rock-salt TaC was studied in DFT-PBEsol (remark: without LO-TO splitting), where its top optical phonon equals 563 cm-1.

CsAuSe2O8 (space group P-1) was studied in DFT-PBEsol (remark: without LO-TO splitting), where its top optical phonon equals 942 cm-1.

YGe2TaO8 (space group I-4) was studied in PET-MAD-S 1.6 (machine-learned potential) (remark: without LO-TO splitting), where its top optical phonon equals 795 cm-1.

Within DFT-r2SCAN, Mo2RuIr5Al4 (space group I4/mmm) (under uniaxial strain of +0.8% in the [100] direction) (remark: without LO-TO splitting) is found to have a top optical phonon of 400 cm-1.

BaSi6N8O (space group Imm2) was studied in DFT-r2SCAN (remark: without LO-TO splitting), where its top optical phonon equals 1157 cm-1.

BaSrCa2O2Te2 (space group P3m1) was studied in DFT-r2SCAN (remark: without LO-TO splitting), where its top optical phonon equals 552 cm-1.

Within DFT-r2SCAN, stannite BeCu2SnS4 (remark: without LO-TO splitting) is found to have a top optical phonon of 544 cm-1.

Within DFT-r2SCAN, RbScTe2 (space group R-3m) (under uniaxial strain of -0.5% in the [1-100] direction) (remark: without LO-TO splitting) is found to have a top optical phonon of 236 cm-1.

CdZn2STe2 (space group I-4m2) (under uniaxial strain of +1.5% in the [001] direction) was studied in vdW-DF-C09 (remark: without LO-TO splitting), where its top optical phonon equals 272 cm-1.

GaAl3N4 (space group P3m1) (under uniaxial strain of +2.4% in the [0001] direction) was studied in DFT-PBEsol (remark: without LO-TO splitting), where its top optical phonon equals 787 cm-1.

ScTaB4 (space group Immm) was studied in SevenNet-l3i5 (machine-learned potential) (remark: without LO-TO splitting), where its top optical phonon equals 776 cm-1.

Within DFT-PBEsol, Zr3TaC2N2 (space group R-3m) (biaxially strained by -1.5% in the (0001) plane) (remark: without LO-TO splitting) is found to have a top optical phonon of 668 cm-1.